| crystal | case | functional | remark | result |
|---|---|---|---|---|
| glassy SiO2-La2O3-Al2O3 (molar ratio 57.1:26.4:16.4) | - | r²SCAN+rVV10 | a learned potential made the glass | electronic dielectric constant 3.14; static dielectric constant 12.3 |
| glassy Te53S25Ga22 | - | r²SCAN+rVV10 | a learned potential made the glass; the alloy has partly unmixed | harmonic heat capacity (500 K) 0.268 J/(g K); harmonic heat capacity (600 K) 0.270 J/(g K) |
| glassy Si0.62Ca0.38O1.14N0.32 | - | r²SCAN+rVV10 | a learned potential made the glass | Cahill-Pohl minimum thermal conductivity at 300 K 1.1 W/(m K); Cahill-Pohl minimum thermal conductivity at high temperature 1.3 W/(m K); longitudinal speed of sound 6.37 km/s; transverse speed of sound 3.57 km/s |
| glassy Al0.56Hf0.44O1.41N0.21 | - | r²SCAN+rVV10 | a learned potential made the glass | density 6.54 g/cm³ |
| glassy Zr0.53Sr0.47O1.17N0.24 | - | r²SCAN+rVV10 | a learned potential made the glass | electronic dielectric constant 4.14; static dielectric constant 17.3 |
| melt-quenched amorphous Co82B12Si6 | - | DFT-r2SCAN | a learned potential made the glass | density 8.30 g/cm³ |
| glassy Ta2O5-BaO-SiO2 (molar ratio 41.8:32.6:25.5) | - | r²SCAN+rVV10 | a learned potential made the glass | electronic dielectric constant 3.62; static dielectric constant 14.8 |
| glassy Te68Sb32 | - | r²SCAN+rVV10 | a learned potential made the glass | density 5.89 g/cm³ |
| amorphous Ge40Te38Se22 | - | r²SCAN+rVV10 | a learned potential made the glass | density 5.104 g/cm³; Young's modulus 23.246 GPa; mean coordination 2.780; mean bond length 2.578 Å; formation energy -0.026 eV/atom |
| glassy C0.81H0.19 (ρ = 2.298 g/cm³) | - | r²SCAN+rVV10 | a learned potential made the glass; this method failed its lab check; its conductivities tend to be low | Allen-Feldman thermal conductivity at 300 K 1.58 W/(m K); thermal diffusivity at 300 K 0.859 mm²/s |
| glassy Hf0.76Y0.18La0.06O1.28N0.4 | - | r²SCAN+rVV10 | a learned potential made the glass | harmonic heat capacity (500 K) 0.324 J/(g K); harmonic heat capacity (600 K) 0.334 J/(g K) |
| glassy Se52Sb33Sn15 | - | r²SCAN+rVV10 | a learned potential made the glass | harmonic heat capacity (100 K) 0.199 J/(g K); harmonic heat capacity (150 K) 0.225 J/(g K); harmonic heat capacity (200 K) 0.236 J/(g K); harmonic heat capacity (250 K) 0.241 J/(g K); harmonic heat capacity (300 K) 0.244 J/(g K); harmonic heat capacity (400 K) 0.248 J/(g K) |
| glassy Hf33.33O66.67 | Cr_Hf, mean across sites | DFT-HSE06 | this method missed its lab check; a learned potential made the glass; often inside a band | vertical level above valence band (charge 0 to +1) 0.15 eV; vertical level below conduction band (charge 0 to +1) 5.46 eV |
| amorphous Sn52In48 oxide | - | r²SCAN+rVV10 | a learned potential made the glass; this method failed its lab check; its conductivities tend to be low | Allen-Feldman thermal conductivity at 300 K 0.798 W/(m K); thermal diffusivity at 300 K 0.325 mm²/s |
| glassy S58Si42 | - | r²SCAN+rVV10 | a learned potential made the glass; this method failed its lab check; its conductivities tend to be low | Allen-Feldman thermal conductivity (100 K) 0.189 W/(m K); Allen-Feldman thermal conductivity (150 K) 0.226 W/(m K); Allen-Feldman thermal conductivity (200 K) 0.248 W/(m K); Allen-Feldman thermal conductivity (250 K) 0.263 W/(m K); Allen-Feldman thermal conductivity (400 K) 0.284 W/(m K); Allen-Feldman thermal conductivity (500 K) 0.290 W/(m K) |
| amorphous In56Sn37Ge7 oxide | - | r²SCAN+rVV10 | a learned potential made the glass | Cahill-Pohl minimum thermal conductivity at 300 K 0.90 W/(m K); Cahill-Pohl minimum thermal conductivity at high temperature 1.0 W/(m K); longitudinal speed of sound 4.95 km/s; transverse speed of sound 2.51 km/s |
| melt-quenched amorphous W80Cu15P5 | - | DFT-r2SCAN | a learned potential made the glass; this method failed its lab check | total thermal conductivity at 300 K 5.49 W/(m K); electronic thermal conductivity at 300 K 4.91 W/(m K); vibrational thermal conductivity at 300 K 0.58 W/(m K) |
| glassy SiO2-Na2O-Al2O3 (molar ratio 58.2:22.7:19.1) | - | r²SCAN+rVV10 | a learned potential made the glass; this method failed its lab check; its conductivities tend to be low | Allen-Feldman thermal conductivity at 300 K 0.820 W/(m K); thermal diffusivity at 300 K 0.419 mm²/s |
| amorphous Al80La20 oxide | - | r²SCAN+rVV10 | a learned potential made the glass | harmonic heat capacity (500 K) 0.723 J/(g K); harmonic heat capacity (600 K) 0.757 J/(g K) |
| an amorphous solid of 71.0% In2O3, 29.0% ZnO by moles | - | r²SCAN+rVV10 | a learned potential made the glass; this method failed its lab check; its conductivities tend to be low | Allen-Feldman thermal conductivity at 300 K 0.817 W/(m K); thermal diffusivity at 300 K 0.321 mm²/s |
| glassy Si0.74Ba0.17Al0.09O0.82N0.64 | - | r²SCAN with HSE06's shift | a learned potential made the glass | calculated Tauc gap 4.764 eV; refractive index at 633 nm 1.755 |
| amorphous Ge27S59Se14 | - | r²SCAN with HSE06's shift | a learned potential made the glass; this method failed a lab check: Tauc gap, between like materials | calculated Tauc gap 2.168 eV |
| amorphous Hf47Zr28Ta13Al12 oxide | - | r²SCAN+rVV10 | a learned potential made the glass | electronic dielectric constant 4.33; static dielectric constant 19.9 |
| amorphous Al82Sr13Zr5 oxide | - | r²SCAN+rVV10 | a learned potential made the glass; this method failed its lab check; its conductivities tend to be low | Allen-Feldman thermal conductivity (100 K) 0.489 W/(m K); Allen-Feldman thermal conductivity (150 K) 0.743 W/(m K); Allen-Feldman thermal conductivity (200 K) 0.934 W/(m K); Allen-Feldman thermal conductivity (250 K) 1.08 W/(m K); Allen-Feldman thermal conductivity (400 K) 1.31 W/(m K); Allen-Feldman thermal conductivity (500 K) 1.39 W/(m K) |